Calculated properties

Mg₂BN₂Br (space group C2/c, #15) by r²SCAN => calculated electronic band gap 3.97 eV
InSb₂Se (space group P-1, #2), (010) surface, 13.9 Å slab by sX-LDA => calculated electronic band gap 1.04 eV
Ga₄AlNP₄ (space group Cm, #8) by HSE06@PBE => calculated electronic band gap 1.00 eV
MoTi₂CrN₄ (space group P3m1, #156), (11-20) surface, 4.2 Å slab by HSE06 => calculated electronic band gap 0.00 eV
RhBa₂ (space group P4₂/mnm, #136), (001) surface, 11.4 Å slab by r²SCAN => calculated electronic band gap 0.00 eV
RhRu₃ (space group Imm2, #44), (100) surface, 6.7 Å slab by HSEsol => calculated electronic band gap 0.00 eV
In3Ga3P2Sb2As2 (space group C2) by HSE06 => calculated electronic band gap 0.68 eV
Pd₄RuTi₃ (space group P4/mmm, #123), (110) surface, 11.2 Å slab by r2SCAN+D3(BJ) => calculated electronic band gap 0.00 eV
AuBa₂S₂Cl (space group C2/m, #12) by evGW0@r2SCAN (remark: doubtful: the cells may differ in a second way, such as a distortion that only some of them made, so their differences needn't come from the stated change) => calculated electronic band gap 3.89 eV
BaNiCu2 (space group R3m), (11-20) surface, 6.3 Å film by PBEsol => calculated electronic band gap 0.00 eV
Co5Se8 (space group F-43m), (001) surface, 9.7 Å film by r2SCAN+rVV10 => calculated electronic band gap 0.00 eV
SrLaCu2Sb2 (space group P-3m1), (11-20) surface, 4.4 Å film by SG4 => calculated electronic band gap 0.00 eV
Zr3PdPtNiAl3 (space group P-6) by HSE06 => calculated electronic band gap 0.00 eV
MnNi4Ge (space group C2/m), (100) surface, 7.5 Å film by HSE06 => calculated electronic band gap 0.00 eV
VNb₂In₄PO₁₆ (space group Imm2, #44) by HSE06 => calculated electronic band gap 4.51 eV
ZnRu₆V₅ (space group Cmmm, #65), (010) surface, 12.6 Å slab by PBEsol => calculated electronic band gap 0.00 eV